{"formula": "amorphous-phase InGaZnO4", "case": "In atom (bonded to 4 O; 2.97 Å from the defect) at an O vacancy holding two H (charge +2; as one H on metal and a hydroxyl; the missing O was bonded to 3 In and 1 Zn; nearest metals Zn at 1.7 Å, In at 2.2 Å, In at 2.3 Å, In at 2.5 Å and Zn at 3.0 Å)", "xc": "LAK on r²SCAN geometries", "remark": "such values missed their lab check, which had only other elements; a learned potential made the glass", "quadrupole coupling C_Q of ¹¹⁵In [MHz]": 268}